Simulation summary

## anatase TiO2 (space group I41/amd), Mg on Ti's site next to interstitial H, charge 0, spin 1/2, about Cs symmetry, nucleus: Ti with 6 O at 1.84 to 2.06 Å, 2.06 Å from the atom with the most spin, the higher in isotropic coupling's size of 2 such
r²SCAN on HSE06 geometries results
remark: this charge is never the stable one; in a test radical the isotropic part was over 25% off the all-electron value
A_iso(⁴⁷Ti): 4.99 MHz
dipolar hyperfine constant T for ⁴⁷Ti (A∥ = a_iso + 2T): -0.23 MHz

## 4H-SiC (space group P6_3mc, No. 186), titanium-carbon pair (TiSi–CSi), 4H polytype, charge -1, spin 1/2, on the quasi-cubic site of Si and the quasi-cubic site of Si, about C1 symmetry, nucleus: Ti with 4 C at 2.05 to 2.10 Å, part of the defect and with the most spin
HSE06 hybrid DFT results
remark: transition-metal guests' couplings missed their lab check; much of the isotropic part may be the PAW potential's error; the orbital term is left out, and may be large
A_iso(⁴⁷Ti): 25.7 MHz

## tetragonal SrTiO3 (space group I4/mcm, No. 140), titanium-site nickel (NiTi), charge -2, spin 1, about C4h symmetry, nucleus: Ti with 6 O at 1.82 to 2.05 Å, 3.85 Å from the atom with the most spin, mean of 6 alike
PBEsol on HSE06 geometries results
remark: hardly checked against measurements for such a metal; some of the distortion may be the host's own
A_iso(⁴⁷Ti): -3.43 MHz
dipolar hyperfine constant T for ⁴⁷Ti (A∥ = a_iso + 2T): -0.52 MHz